First-principles data

Within HSE06 hybrid DFT, a substitutional Bi impurity at the P site in YCo2P2 in P-3m1 (1 in 12) is found to have a substitution energy of 2.95 eV.